| Crystal | Space group | Case | Theory | Remark | Result |
|---|---|---|---|---|---|
| B27 iron monoboride | - | -2.4% biaxial strain parallel to (100) | DFT (PBE) | - | longest Fe–X distance (X = first-shell neighbor) 2.186 Å; strain perpendicular to the (100) plane 2.848 % |
| monoclinic MnFeCo$_{2}$ | P2/m | uniaxial strain ε = +3% along [100] | DFT (PBE) | - | longest Fe–X distance (X = first-shell neighbor) 2.550 Å; mean transverse strain ε$_{trans}$ -0.653 % |
| monoclinic LuFe$_{2}$O$_{4}$ | C2/m | -1% biaxial strain parallel to (001) | DFT (PBE) | - | longest Fe–X distance (X = first-shell neighbor) 2.240 Å; strain perpendicular to the (001) plane 1.354 % |
| monoclinic iron metagermanate | C2/c | +3% biaxial strain parallel to (001) | DFT (PBE) | - | longest Fe–X distance (X = first-shell neighbor) 2.496 Å; strain perpendicular to the (001) plane -1.143 % |
| monoclinic Fe$_{2}$PtNi | P2/m | +1.5% biaxial strain parallel to (001) | DFT (PBE) | - | longest Fe–X distance (X = first-shell neighbor) 2.703 Å; strain perpendicular to the (001) plane -0.914 % |
| κ-Fe$_{3}$AlC | Pm-3m | -0.75% biaxial strain parallel to (110) | DFT (PBEsol) | doubtful | longest Fe–X distance (X = first-shell neighbor) 1.849 Å; strain perpendicular to the (110) plane -0.046 % |
| orthorhombic FeCo$_{9}$ | Amm2 | uniaxial strain ε = -2% along [010] | DFT (PBE) | - | longest Fe–X distance (X = first-shell neighbor) 2.531 Å; mean transverse strain ε$_{trans}$ 0.646 % |
| orthorhombic Pt$_{3}$Fe | Cmmm | - | DFT (PBEsol) | - | longest Fe–X distance (X = first-shell neighbor) 2.742 Å |